Crystal  System  Theory  Remark  Initial-state O 1s binding-energy shift (relative to its element's mean in the defect-free film) [eV]  Initial-state O 1s binding-energy shift (relative to the same atom without the defect) [eV]
amorphous InGaZnO4 of low density (4.75 g/cm³)  O atom (neighbours Ga at 1.88 Å (which has 4 O), In at 2.12 Å (5 O), In at 2.20 Å (5 O), In at 2.51 Å (5 O); 2.2 Å from the defect) at an O vacancy holding one H (charge +1; as H on metal; the missing O was bonded to 2 In and 1 Ga; nearest metals Ga at 1.8 Å, In at 2.3 Å, In at 2.4 Å, Ga at 3.3 Å and Zn at 3.4 Å)  DFT-r2SCAN  not checked against measurements; a learned potential made the glass; without the cell's charged background, about 0.2 eV higher per unit of positive charge; with the core hole its sign may differ  0.82  1.00